Simulation summary

According to SG4, Mg2La3Sn (Cmmm) has a formation energy per atom of -0.37 eV/atom.